{"compound": "cadmium telluride", "system": "interstitial Pd, optimal growth conditions for doping, Pd at -0.35 eV on a chemical-potential scale where the pure element is 0", "method": "r²SCAN+rVV10 with HSE06 band edges", "remark": "a lower state may be missing; the defect may not keep this charge in a larger cell; not checked against measurements", "charge-state +2 formation energy (E_F at the VB maximum) [eV]": 1.11}
{"compound": "β-Ga2O3", "space_group": "C2/m", "system": "P on O's site, on the 4i site with 3 Ga neighbours at a mean 1.87 Å, with the pure elements as reservoirs", "method": "hybrid DFT (HSE06)", "remark": "an unsure finite-size correction; not checked against measurements", "charge-state +7 formation energy (E_F at the VB maximum) [eV]": -8.42}
{"compound": "Ga3AlP4", "space_group": "P-43m", "system": "C on Ga's site, an ordered alloy, in the growth that favours it most, with chemical potentials relative to the elements of 0 eV for C and -1.05 eV for Ga", "method": "r²SCAN with HSE06 band edges", "remark": "not checked against measurements", "charge-state +1 formation energy (E_F at the VB maximum) [eV]": 2.51, "charge-state 0 formation energy (E_F at the VB maximum) [eV]": 3.90, "charge-state -1 formation energy (E_F at the VB maximum) [eV]": 5.43, "defect formation enthalpy with the Fermi energy at midgap [eV]": 3.65}
{"compound": "tetragonal ordered Mg0.5Zn0.5Se", "space_group": "P-4m2", "system": "Sc incorporated on the Zn sublattice, alloy with ordered site occupancies, growth conditions best suited to forming the defect, μ_Sc − μ_Sc(elemental) = -2.46 eV, μ_Zn − μ_Zn(elemental) = 0 eV", "method": "r²SCAN+rVV10 with HSE06 band edges + a polaron self-interaction correction", "remark": "not checked against measurements", "charge-state 0 formation energy (E_F at the VB maximum) [eV]": 1.42}
{"compound": "zinc-blende ZnS", "space_group": "F-43m", "system": "interstitial Ru, optimal growth conditions for doping, Ru at 0 eV on a chemical-potential scale where the pure element is 0", "method": "r²SCAN with HSE06 band edges", "remark": "a lower state may be missing; an unsure finite-size correction; not checked against measurements", "charge-state +3 formation energy (E_F at the VB maximum) [eV]": 1.26}
{"compound": "cubic ordered Mg0.25Zn0.75Se", "space_group": "P-43m", "system": "As incorporated on the Se sublattice, alloy with ordered site occupancies, growth conditions best suited to forming the defect, μ_As − μ_As(elemental) = -0.22 eV, μ_Se − μ_Se(elemental) = -1.48 eV", "method": "r²SCAN with HSE06 band edges", "remark": "the defect may not keep this charge in a larger cell; an unsure finite-size correction; not checked against measurements", "charge-state +4 formation energy (E_F at the VB maximum) [eV]": 1.57}
{"compound": "magnesium aluminate spinel", "space_group": "Fd-3m", "system": "K incorporated on the Mg sublattice, dopant-favourable growth limit, (Δμ_K, Δμ_Mg) = (-2.39, -5.07) eV with respect to the elements", "method": "r²SCAN with HSE06 band edges", "remark": "not converged with the cell's size; not checked against measurements", "charge-state +1 formation energy (E_F at the VB maximum) [eV]": 4.51, "charge-state -1 formation energy (E_F at the VB maximum) [eV]": 6.79, "defect formation enthalpy with the Fermi energy at midgap [eV]": 3.20}